Calculated properties

Q: What does DFT (r2SCAN) give for vanadium digermanide (#139)?
A: The incompressibility is 144 GPa.

Task: estimate the PET-OMAD-S (machine-learned potential) result for InAl2As2Sb (#8).
Answer: incompressibility 56 GPa

Q: What does DFT (PBEsol) give for YRh3B2 (#191)?
A: The incompressibility is 231 GPa.

Task: estimate the SevenNet-l3i5 (machine-learned potential) result for Y3ScS4 (#221).
Answer: incompressibility 96 GPa

Q: What does MACE-MPA-0 (machine-learned potential) give for MoPt2Co (#63)?
A: The incompressibility is 270 GPa.

Task: estimate the PET-MAD-S 1.6 (machine-learned potential) result for Ga2AlSb2As (C2221).
Answer: incompressibility 55 GPa

Q: What does EAM (force field) give for Ag8Al (I4/mmm)?
A: The incompressibility is 100 GPa.

Q: What does SevenNet-0 (machine-learned potential) give for ordered In0.5Ga0.5As0.75Sb0.25 (#42)?
A: The incompressibility is 45 GPa.

Q: What does MACE-MPA-0 (machine-learned potential) give for CdPtF6 (#163)?
A: The incompressibility is 33 GPa.

Task: estimate the Stillinger-Weber (force field) result for ordered Cd0.875Hg0.125Se0.875Te0.125 (#156).
Answer: incompressibility 51 GPa

Q: What does hybrid DFT (HSE06) give for ScAgAlSn (#47)?
A: The incompressibility is 83 GPa.

Task: estimate the MACE-MPA-0 (machine-learned potential) result for MgMo5Se8 (#216).
Answer: incompressibility 103 GPa

Task: estimate the WC result for MgTiGa2 (#123).
Answer: incompressibility 91 GPa

Q: What does MACE-MPA-0 (machine-learned potential) give for TaPt2Ni (#59)?
A: The incompressibility is 258 GPa.

Q: What does PET-MAD-S 1.6 (machine-learned potential) give for HfTiGe (#189)?
A: The incompressibility is 120 GPa.

Task: estimate the SevenNet-l3i5 (machine-learned potential) result for Sn3SiC (#8).
Answer: incompressibility 61 GPa

Task: estimate the SevenNet-0 (machine-learned potential) result for Rh5Pt (#65).
Answer: incompressibility 261 GPa

Q: What does SevenNet-0 (machine-learned potential) give for Ti3Si4C7 (R3m)?
A: The incompressibility is 198 GPa.

Task: estimate the MACE-MPA-0 (machine-learned potential) result for Sr4Co5Pd3Sn2Ge6 (#42).
Answer: incompressibility 81 GPa

Q: What does SevenNet-l3i5 (machine-learned potential) give for Sc4InSeS2 (#10)?
A: The incompressibility is 89 GPa.

Task: estimate the DFT (PBEsol) result for Pt2AgIn4 (R-3m).
Answer: incompressibility 91 GPa

Q: What does MACE-MPA-0 (machine-learned potential) give for RbSrSb (#194) (on the lattice of KSrSb)?
A: The incompressibility is 30 GPa.

Q: What does PET-OMat-S (machine-learned potential) give for FeCoCl3I (#1)?
A: The incompressibility is 5 GPa.

Task: estimate the PET-MAD-S 1.6+D3(BJ) (machine-learned potential) result for Ag2TiCl6 (#148) (on the lattice of Ag2ZrCl6).
Answer: incompressibility 12 GPa